Simulation summary

RbKZnO2 (I4mm)
functional: revTPSS
remark: doubtful: it includes the strain energy of another functional's geometry
ΔEf: -1.23 eV atom⁻¹

Mn4Rh4Bi3Sb (P-43m)
functional: HSE03
magnetization M: 1.39 μB/atom

SrBaTi2N4 (P4mm)
functional: DFT-PBEsol
remark: doubtful
static dielectric constant ε0: 34.6

Fe6BSi2 (P-62m)
functional: MACE-MPA-0 (machine-learned potential)
isotropic shear modulus μ (Hill approximation): 81.97 GPa
isotropic Young's modulus in the Voigt–Reuss–Hill (VRH) scheme: 214.7 GPa
C11: 285.4 GPa
C12: 139.4 GPa
C13: 154.8 GPa
C33: 228.9 GPa